When a substrate-free HfO₂ film 8 cation layers thick, cut parallel to the (011) plane of the monoclinic P21/c crystal (3 O replaced by 2 F apiece on each surface per 37 Å² cell) is calculated with r²SCAN+rVV10 (remark: not checked against measurements), the in-plane surface stress τ in the direction of the 5.09 Å cell vector (positive in tension) is 0.48 N/m, the tension-positive surface stress at right angles to the cell's 5.09 Å side is 0.11 N/m and the absolute shear surface stress along the 5.09 Å lattice vector is 1.42 N/m.